Computed values

Q: What does PET-OMat-S (machine-learned potential) give for Sc6Mn3AlGa2C3 (C2/m)?
A: The shear modulus (Hill average) is 81.95 GPa, the Young's modulus (Hill average) is 202.7 GPa, the highest zone-centre vibration of the computed cell is 783.4 cm⁻¹, the energy of mixing from Sc2MnGaC and Sc2MnAlC in the P4/mmm structure is -0.741 meV/atom, the Poisson's ratio (Hill average) is 0.237 and the longitudinal speed of sound in a polycrystal is 7.176 km/s.

Q: What does r²SCAN give for Cu₃AgTi₂ (P3m1)?
A: The density of states within about 0.2 eV of the Fermi level is 0.815 states/eV per atom.

Task: estimate the r²SCAN+rVV10 result for a neutral Ca-on-Sr antisite in ordered Sr₀.₇₅Ca₀.₂₅O (Pm3̄m) (32-atom cell).
Answer: calculated widest gap near the Fermi level 3.791 eV and calculated gap between filled and empty levels 3.791 eV

Q: What does GGA-PBEsol give for a neutral Ti vacancy in Ti₂FeO₅ (P1̄) (32-atom cell) (remark: doubtful: two programs disagree under PBEsol)?
A: The net spin moment of the cell is 0.000 μB.

Task: estimate the MACE-MPA-0 (machine-learned potential) result for Sn₂Mn₃ (R3̄m) (remark: not the ground state; without LO-TO splitting).
Answer: highest zone-center phonon frequency 172 cm⁻¹

Task: estimate the r²SCAN result for a neutral Ag vacancy (site 1 of 5) in Ag5In3 (P3m1) (32-atom cell).
Answer: density of states within about 0.4 eV of the Fermi level 0.319 states/eV per atom

Q: What does r²SCAN+D4 give for the Ca₂Sr₅ (110) surface (C2/m) (10.6 Å film)?
A: The work function is 2.62 eV.

Task: estimate the PET-MAD-S 1.6 (machine-learned potential) result for Ga₂CuLiSe₄ (I4̄2m).
Answer: volume 22.4 Å³ per atom

Q: What does SCAN+rVV10 give for Pt₂TeSCl₄ (P1)?
A: The volume is 23.5 Å³ per atom.

Q: What does GGA-PBEsol give for substitutional Bi on the Ti site (site 3 of 4) in Nb₃Ti₅CN₇ (Cm) (1 in 10)?
A: The substitution energy is 8.35 eV.

Q: What does GGA-PBEsol give for the Sn₃Ru₄Sc (100) surface (I4/mmm) (4.5 Å film)?
A: The work function is 4.49 eV.

Q: What does HSE12s give for the WCo₂Si₂ (100) surface (I4/mmm) (7.0 Å film) (remark: doubtful: it includes the strain energy of another functional's geometry)?
A: The surface energy is 2.63 J/m².